Computed values

| Formula | Space group | Functional | Result |
|---|---|---|---|
| In2 Sc2 Zn1 | Amm2, no. 38 | r²SCAN | saturation magnetisation μ_0M_s 0.078 T; electron spin polarisation at εF 10 % |
| Cl6 Li1 Np1 | R-3, no. 148 | r2SCAN+rVV10 | saturation magnetisation μ_0M_s 0.12 T |
| Ni5In3 | Cmmm | r²SCAN | saturation magnetisation μ_0M_s 0.024 T; electron spin polarisation at εF 8 % |
| Cs2CuI2Cl4 | I4/mmm | r2SCAN+rVV10 | saturation magnetisation μ_0M_s 0.040 T |
| Fe9 Mo2 Ta1 | R-3m, no. 166 | r²SCAN | saturation magnetisation μ_0M_s 1.58 T; electron spin polarisation at εF 15 % |
| Ti2(PO4)3 | R-3c | r²SCAN | saturation magnetisation μ_0M_s 0.050 T; electron spin polarisation at εF -92 % |
| As1 Mn5 | Cmmm, no. 65 | r²SCAN | saturation magnetisation μ_0M_s 0.40 T; electron spin polarisation at εF -11 % |
| Rb3Np3VS8 | R-3m | r2SCAN+rVV10 | saturation magnetisation μ_0M_s 0.36 T |
| Pb3Mn3(TeO6)(PO4)2 | P321 | r2SCAN+U | saturation magnetisation μ_0M_s 0.17 T |
| FePt3Ga | C2/c | r²SCAN | saturation magnetisation μ_0M_s 0.62 T; electron spin polarisation at εF -28 % |
| Ce1 N5 P1 Pu2 | I4/mcm, no. 140 | r²SCAN | saturation magnetisation μ_0M_s 1.00 T; electron spin polarisation at εF 100 % |
| Ce4 O10 Pa1 | I4/m, no. 87 | r²SCAN | saturation magnetisation μ_0M_s 0.058 T; electron spin polarisation at εF 100 % |
| Ni4 P2 Ti1 | P4_2/mnm, no. 136 | r²SCAN | saturation magnetisation μ_0M_s 0.10 T; electron spin polarisation at εF 0.0 % |
| Ge4 Hf1 Ni2 Zr1 | P4mm, no. 99 | r²SCAN | saturation magnetisation μ_0M_s 0.10 T; electron spin polarisation at εF 7 % |
| Ce1 Np1 Se4 Tl2 | P2/m, no. 10 | r2SCAN+rVV10 | saturation magnetisation μ_0M_s 0.048 T |
| Cs2 Li2 Te4 V1 | C222, no. 21 | r2SCAN+rVV10 | saturation magnetisation μ_0M_s 0.037 T; electron spin polarisation at εF 100 % |